DFT-r2SCAN run on (100) tetragonal ScV4C4H surface [I4/m] finished: workfunction = 3.9 eV
DFT-PBEsol run on (10-14) hexagonal SnZnY surface [P6_3/mmc] finished: workfunction = 4.1 eV